First-principles data

At the optPBE-vdW level, the (010) Ca₃Sc₂HfAs₆ surface (space group C2/m) (17.7 Å thick film) shows a theoretical band gap of 0.00 eV. According to DFT-PBEsol, Ni₃CuAl₂ (space group Cmmm) has a formation energy from the elements of -0.45 eV atom⁻¹. At the PET-OMat-S (machine-learned potential) level, Hf₃PdNi₂Al₃ (space group P6̄2m) shows a C44 of 92.60 GPa, a ν (Hill average) of 0.334, a longitudinal wave velocity of the polycrystalline aggregate of 4.664 km s⁻¹, a shear sound speed (polycrystalline) of 2.331 km s⁻¹ and an elastic-constant Debye temperature TD of 306.8 K. At the vdW-DF2 level, the (110) La₅Ag₃ surface (space group P4/mmm) (13.3 Å thick film) shows a work function of 2.38 eV. At the DFT (r2SCAN) level, Fr₂MgSe₂ (space group Ibam) shows a directionally averaged hole effective mass (harmonic mean) of 1.399 m₀. According to r2SCAN+D3(BJ), a neutral Se vacancy (site 1 of 3) in V₂Se₃ (space group C2/m) (30 atoms/cell) (remark: doubtful) has a mean outward displacement of first-shell atoms from the defect site of 0.059 Å and a largest displacement magnitude among host-lattice atoms of 0.167 Å. According to DFT (r2SCAN), a Pd atom occupying a Ni lattice site in Mn₄NiAuN₂ (space group P6̄m2) (sublattice concentration 1/4) has a lattice parameter a of 2.884 Å, a c-axis length of 12.96 Å, an average nearest-neighbor distance at the 12-coordinate dopant site of 2.748 Å and a per-atom volume change ΔV/V0 of 2.683 %. According to DFT (r2SCAN), Ge substituting for P in BaTiP2S8 (space group P-3) (1 in 6) has a lattice parameter a of 5.994 Å, a c-axis length of 8.625 Å, an average nearest-neighbor distance at the 4-coordinate dopant site of 2.207 Å and a per-atom volume change ΔV/V0 of 0.704 %. At the DFT (r2SCAN) level, an Au atom occupying a Pt lattice site (site 1 of 4) in Sc₂Pt₉Ni (space group P4/mmm) (sublattice concentration 1/18) shows a mean density of states in a window of roughly ±0.4 eV centred on EF of 0.822 states/eV per atom and a spin polarization around the Fermi energy of -15.76 %. According to optB88-vdW, a Ge atom occupying an Al lattice site (next to 6 Al and 6 Rh) in Rh₂Al₅ (space group P6₃/mmc) (sublattice concentration 1/20) (remark: doubtful: it includes the strain energy of another functional's geometry) has a substitution energy E_sub of 1.78 eV. At the DFT-PBEsol level, a neutral P interstitial in CsTaP₂O₈ (space group C2/m) (relative to the pure elements, supercell of 48 atoms) shows a formation energy E_f of 3.16 eV. According to r2SCAN+rVV10+SOC, an In atom occupying a Mg lattice site in MgLaCuGa (space group F4̄3m) (sublattice concentration 1/8) has a mean density of states in a window of roughly ±0.4 eV centred on EF of 0.408 states/eV per atom. At the DFT-PBEsol level, a neutral Pd vacancy (11-fold site) in CoPd₅As (space group P4/mmm) (relative to the pure elements, supercell of 28 atoms) shows a formation energy E_f of 1.34 eV. According to DFT-PBEsol, TiTa₂Ru₅Al₂ (space group P4/mmm) has a formation energy from the elements of -0.62 eV atom⁻¹. According to SevenNet-0 (machine-learned potential), the (010) surface of RuIrCo3 (space group Imm2) (3.5 Å film) has a surface formation energy of 2.05 J/m². At the DFT (r2SCAN) level, the (100) surface of Ga3N2P (space group Imm2) (6.8 Å film) shows an electron affinity χ of 3.74 eV. At the SevenNet-l3i5 (machine-learned potential) level, the (110) Rh₅CuAl₄ surface (space group P4/mmm) (8.4 Å thick film) shows a surface formation energy of 1.68 J/m². At the optB88-vdW level, the (001) LaCrS₃ surface (space group Pnma) (6.5 Å thick film) (remark: doubtful: it includes the strain energy of another functional's geometry) shows a surface formation energy of 1.09 J/m². According to TM, a Sb atom occupying a S lattice site in InHS (space group P1̄) (sublattice concentration 1/8) has a net spin magnetization integrated over the cell of 1 μ_B and a largest local magnetic moment (spin contribution) of 0.177 μ_B. According to hybrid DFT (HSE06), a neutral S vacancy in NiTeS2 (space group R-3m) (28-atom cell, from the pure elements) (remark: doubtful: it includes the strain energy of another functional's geometry) has a formation energy E_f of -1.89 eV. At the optB88-vdW level, Si substituting for C in TlBC4N4 (space group C2/c) (1 in 16) shows a theoretical largest spacing between adjacent energy levels near the Fermi level of 1.992 eV and a theoretical E_gap (HOMO-LUMO) of 1.992 eV. At the HISS+SOC level, AuAsO₃ (space group C2/m) shows a theoretical band gap of 0.83 eV. At the DFT (r2SCAN) level, an Al atom occupying a Hg lattice site in Cd₂Hg₂SeTe₃ (space group P4̄m2) (12.5% Al doping) shows a lattice parameter a of 4.581 Å, a c-axis length of 12.83 Å, an average nearest-neighbor distance at the 4-coordinate dopant site of 2.664 Å and a per-atom volume change ΔV/V0 of -0.057 %. According to HISS, the (010) Ti₂CoNiSi₂ surface (space group Pmc2₁) (6.9 Å thick film) (remark: doubtful: it includes the strain energy of another functional's geometry) has a surface formation energy of 2.86 J/m².